Simulation summary

formula  symmetry  system  functional  remark  specific surface energy [J/m²]
CaYAgGe  C2/m  (100) surface, 5.5 Å film  rev-vdW-DF2  doubtful: it includes the strain energy of another functional's geometry  0.76